According to DFT-r2SCAN, an O atom (bonded to 1 In, 1 Ga and 2 Zn; to 1 In, 1 Ga and 1 Zn without the defect; 3.10 Å from the defect) at interstitial H (charge -1; as H on metal; nearest metals Zn at 1.7 Å, Zn at 1.8 Å, Ga at 3.3 Å, In at 3.5 Å and In at 3.6 Å) in InGaZnO4 (amorphous, low density, 5.24 g/cm³) (remark: such values missed their lab check; a learned potential made the glass; usually not the lowest form at this charge; includes a lasting rearrangement of the glass) has a ¹⁷O QCC (C_Q) of -3.00 MHz and an asymmetry parameter of the nuclear quadrupole interaction of 0.86.